{"formula": "ZrTi6Sb6", "sg": "P6/mmm, No. 191", "case": "(10-11) surface, 8.6 Å film", "xc": "DFT (PBEsol)", "electronic DOS in a window of about ±0.2 eV centered on the Fermi energy [states/eV per atom]": 0.905}
{"formula": "Au6CuAl2", "sg": "Fmmm, No. 69", "case": "(010) surface, 11.2 Å film", "xc": "BEEF-vdW", "electronic DOS in a window of about ±0.2 eV centered on the Fermi energy [states/eV per atom]": 0.304}
{"formula": "Ti6BP2", "sg": "P-62m", "xc": "DFT (PBEsol)", "electronic DOS in a window of about ±0.2 eV centered on the Fermi energy [states/eV per atom]": 0.341, "Voigt–Reuss–Hill shear modulus [GPa]": 119.2, "VRH-averaged elastic modulus E [GPa]": 291.3, "elastic tensor component C11 [GPa]": 341.0, "elastic tensor component C12 [GPa]": 103.9, "elastic tensor component C13 [GPa]": 101.5}
{"formula": "Ga2Sn2Bi", "sg": "P4/mbm, No. 127", "case": "(100) surface, 8.5 Å film", "xc": "r²SCAN+SOC", "remark": "doubtful", "electronic DOS in a window of about ±0.2 eV centered on the Fermi energy [states/eV per atom]": 0.410}
{"formula": "Hf2Nb2Zn", "sg": "I4/mmm", "case": "(110) surface, 9.4 Å film", "xc": "DFT (PBEsol)", "electronic DOS in a window of about ±0.2 eV centered on the Fermi energy [states/eV per atom]": 0.974}
{"formula": "BaAuGa2", "sg": "R-3m, No. 166", "case": "(11-20) surface, 6.6 Å film", "xc": "DFT (r2SCAN)", "electronic DOS in a window of about ±0.2 eV centered on the Fermi energy [states/eV per atom]": 0.465}
{"formula": "SrCa4Mg", "case": "(110) slab, about 8 Å thick (on the ordered crystal's own axes), with Ba for the outermost Ca", "xc": "DFT (PBEsol)", "electronic DOS in a window of about ±0.2 eV centered on the Fermi energy [states/eV per atom]": 1.563}
{"formula": "Ba2AuSi", "sg": "R3m, No. 160", "xc": "BEEF-vdW", "electronic DOS in a window of about ±0.2 eV centered on the Fermi energy [states/eV per atom]": 0.715, "mean Fermi speed [10⁵ m/s]": 3.052}
{"formula": "Co2AlSi", "sg": "Fm-3m, No. 225", "xc": "WC", "electronic DOS in a window of about ±0.2 eV centered on the Fermi energy [states/eV per atom]": 0.361, "mean Fermi speed [10⁵ m/s]": 4.943, "spin polarization near the Fermi level [%]": 37.04, "highest spin moment of any atom [μB]": 0.585}
{"formula": "ordered Mg2PtIn0.5Al0.5", "sg": "P-6m2, No. 187", "case": "(11-20) surface, 9.0 Å film", "xc": "hybrid DFT (HSE06)", "electronic DOS in a window of about ±0.2 eV centered on the Fermi energy [states/eV per atom]": 0.355}
{"formula": "ScAl2", "sg": "P63/mmc, No. 194", "case": "(10-10) surface, 9.2 Å film", "xc": "hybrid DFT (HSE06)", "electronic DOS in a window of about ±0.2 eV centered on the Fermi energy [states/eV per atom]": 0.559}
{"formula": "IrCo3Ni", "sg": "R3m", "case": "(11-20) surface, 5.1 Å film", "xc": "BEEF-vdW", "electronic DOS in a window of about ±0.2 eV centered on the Fermi energy [states/eV per atom]": 1.306, "spin polarization near the Fermi level [%]": -44.16, "highest spin moment of any atom [μB]": 1.880}
{"formula": "Sc2Cu2In", "sg": "P4/mbm, No. 127", "case": "(100) surface, 10.7 Å film", "xc": "SCAN+rVV10", "electronic DOS in a window of about ±0.2 eV centered on the Fermi energy [states/eV per atom]": 0.860}
{"formula": "InBi3Te4", "sg": "I4/mmm, No. 139", "case": "(100) surface, 16.0 Å film", "xc": "DFT (PBEsol)", "remark": "doubtful", "electronic DOS in a window of about ±0.2 eV centered on the Fermi energy [states/eV per atom]": 0.542}
{"formula": "Pd6Au5In", "sg": "Immm, No. 71", "case": "(001) surface, 6.2 Å film", "xc": "hybrid DFT (HSE06)", "remark": "doubtful", "electronic DOS in a window of about ±0.2 eV centered on the Fermi energy [states/eV per atom]": 0.184}
{"formula": "Hg2NbF6", "sg": "P-31m", "case": "(10-10) surface, 8.7 Å film", "xc": "DFT (PBEsol)", "electronic DOS in a window of about ±0.2 eV centered on the Fermi energy [states/eV per atom]": 0.181}